| compound | theory | remark | log10 of the HPL rate constant k∞ in s⁻¹ at 200 °C | log10 of the HPL rate constant k∞ in s⁻¹ at 300 °C | log10 of the HPL rate constant k∞ in s⁻¹ at 400 °C |
|---|---|---|---|---|---|
| gas-phase reaction ZnMe(NHiPr) → ZnMe(NH2) + propene | transition-state theory on r2SCAN-D4//PBE0-D3(BJ) | not checked against measurements | -15.2 | -10.3 | -6.9 |